DFT results

According to r2SCAN, trigonal Zr3Si5C4Ge4 (space group P3m1) (under 5 GPa pressure) has a D(E) averaged from about 0.4 eV below to about 0.4 eV above E_F of 0.219 states/eV per atom.

At the PBE level, monoclinic HfW2MoO8 (space group P2/m) shows a D(E) averaged from about 0.4 eV below to about 0.4 eV above E_F of 0.386 states/eV per atom.

At the optB88-vdW level, B1 cadmium monoxide (remark: doubtful) shows a D(E) averaged from about 0.4 eV below to about 0.4 eV above E_F of 0.042 states/eV per atom.

According to PBE, orthorhombic TiHf2VO8 (space group Pmmm) (lattice fixed to that of TiHf2NbO8) has a D(E) averaged from about 0.4 eV below to about 0.4 eV above E_F of 0.200 states/eV per atom, a spin polarization near E_F of 98.95 % and a largest atomic spin magnetic moment of 1.180 μB.

According to PBEsol, V4CP2 (space group P-62m) has a D(E) averaged from about 0.4 eV below to about 0.4 eV above E_F of 0.622 states/eV per atom.

According to PBEsol, monoclinic SrHfAu8Sb4 (space group C2/m) has a D(E) averaged from about 0.4 eV below to about 0.4 eV above E_F of 0.420 states/eV per atom.

According to rev-vdW-DF2, trigonal SnSeS (space group P-3m1) (lattice fixed to that of MoSeS) has a D(E) averaged from about 0.4 eV below to about 0.4 eV above E_F of 0.562 states/eV per atom.

According to PBE, hexagonal Ti2MoAlC2 (space group P63mc) (-1% (11-20) biaxial strain) has a D(E) averaged from about 0.4 eV below to about 0.4 eV above E_F of 0.350 states/eV per atom, a strain-induced change in total energy of 3.206 meV/atom and a ⟨σ_∥⟩ (tension positive) of -4.122 GPa.

According to LDA, monoclinic CoCu3Al8 (space group C2) (+1.5% (001) biaxial strain) has a D(E) averaged from about 0.4 eV below to about 0.4 eV above E_F of 0.399 states/eV per atom.

At the PW91 level, monoclinic CoNi3Si8 (space group C2/m) shows a D(E) averaged from about 0.4 eV below to about 0.4 eV above E_F of 0.214 states/eV per atom.

At the LDA level, monoclinic ordered SnS1.25Te0.75 (space group Cm) shows a D(E) averaged from about 0.4 eV below to about 0.4 eV above E_F of 0.227 states/eV per atom.

At the PBEsol level, orthorhombic PtNi3Si4 (space group Pmc21) (+3% (001) biaxial strain) shows a D(E) averaged from about 0.4 eV below to about 0.4 eV above E_F of 0.347 states/eV per atom.

According to PBE, cubic Ba4As3 (space group I-43d) (-1.5% uniaxial strain parallel to [001]) has a D(E) averaged from about 0.4 eV below to about 0.4 eV above E_F of 0.648 states/eV per atom.

At the PBEsol level, tetragonal SrLa2Cu2O6 (space group I4/mmm) (-2% uniaxial strain parallel to [100]) shows a D(E) averaged from about 0.4 eV below to about 0.4 eV above E_F of 0.161 states/eV per atom, a strain-induced change in total energy of 3.933 meV/atom and an applied uniaxial stress (σ > 0 for tension) of -4.787 GPa.

At the PBE level, cubic cobalt diantimonide (CoSb2) (space group Pa-3) shows a D(E) averaged from about 0.4 eV below to about 0.4 eV above E_F of 0.898 states/eV per atom and a relative total energy (Pnnm phase taken as zero) of 141.8 meV/atom.

At the PBE level, orthorhombic NiFe7B4 (space group Cmm2) shows a D(E) averaged from about 0.4 eV below to about 0.4 eV above E_F of 0.787 states/eV per atom, a spin polarization near E_F of -11.62 % and a largest atomic spin magnetic moment of 1.925 μB.

According to PBEsol, monoclinic Zr4Nb2CN5 (space group Pm) (-1% (100) biaxial strain) has a D(E) averaged from about 0.4 eV below to about 0.4 eV above E_F of 0.335 states/eV per atom, a strain-induced change in total energy of 3.938 meV/atom and a ⟨σ_∥⟩ (tension positive) of -5.358 GPa.

At the r2SCAN level, hexagonal ordered Ge1.5Si0.5C (space group P63/mmc) shows a D(E) averaged from about 0.4 eV below to about 0.4 eV above E_F of 0.258 states/eV per atom.

At the PBEsol level, orthorhombic Hg8SeS4Te3 (space group Cmm2) shows a D(E) averaged from about 0.4 eV below to about 0.4 eV above E_F of 0.406 states/eV per atom.

According to LDA, Ga7CCl12 (space group R-3) (at 4 GPa) has a D(E) averaged from about 0.4 eV below to about 0.4 eV above E_F of 0.161 states/eV per atom.

According to revPBE, NiCuIn (space group P3m1) has a D(E) averaged from about 0.4 eV below to about 0.4 eV above E_F of 0.503 states/eV per atom.

According to WC, Rh2Ni3Al10 (space group P4/mmm) has a D(E) averaged from about 0.4 eV below to about 0.4 eV above E_F of 0.413 states/eV per atom.

At the rev-vdW-DF2 level, orthorhombic Mo3ReS8 (space group Pmm2) shows a D(E) averaged from about 0.4 eV below to about 0.4 eV above E_F of 0.260 states/eV per atom.

At the PW91 level, tetragonal TiTaNbCo9 (space group P4mm) (+1% (001) biaxial strain) shows a D(E) averaged from about 0.4 eV below to about 0.4 eV above E_F of 1.227 states/eV per atom, a strain-induced change in total energy of 2.517 meV/atom and a ⟨σ_∥⟩ (tension positive) of 3.326 GPa.

According to rev-vdW-DF2, trigonal CoNi7Si4 (space group P-3m1) (under 5 GPa pressure) has a D(E) averaged from about 0.4 eV below to about 0.4 eV above E_F of 0.558 states/eV per atom.

At the PBE level, hexagonal ordered Ta0.5Nb0.5N (space group P-6) (remark: doubtful) shows a D(E) averaged from about 0.4 eV below to about 0.4 eV above E_F of 0.129 states/eV per atom.

According to optB88-vdW, orthorhombic Co4Pt2TiNiAl8 (space group Imm2) (+2% (001) biaxial strain) has a D(E) averaged from about 0.4 eV below to about 0.4 eV above E_F of 0.545 states/eV per atom.

According to LAK, tetragonal CoNi4Si10 (space group I4/m) (+2% (001) biaxial strain) has a D(E) averaged from about 0.4 eV below to about 0.4 eV above E_F of 0.186 states/eV per atom.

At the PBEsol level, monoclinic PtNi4 (space group C2/m) (spins antiparallel between neighbouring (010) planes) (remark: doubtful) shows a D(E) averaged from about 0.4 eV below to about 0.4 eV above E_F of 1.975 states/eV per atom.

According to LDA, Ti6AlSiC4 (space group P-6m2) has a D(E) averaged from about 0.4 eV below to about 0.4 eV above E_F of 0.301 states/eV per atom.

According to vdW-DF-cx, trigonal In3Al3N4P2 (space group P3m1) (under 6 GPa pressure) has a D(E) averaged from about 0.4 eV below to about 0.4 eV above E_F of 0.088 states/eV per atom.

According to RPBE, trigonal NbMo3Se4Te4 (space group P3m1) (remark: doubtful) has a D(E) averaged from about 0.4 eV below to about 0.4 eV above E_F of 0.281 states/eV per atom.